When VPt$_{2}$S$_{6}$ (space group R$\bar{3}$) (opposite spins on successive (10$\bar{1}$1) layers) is calculated with r2SCAN, the largest local spin magnetic moment μ$_{spin}$ is 1.178 μB.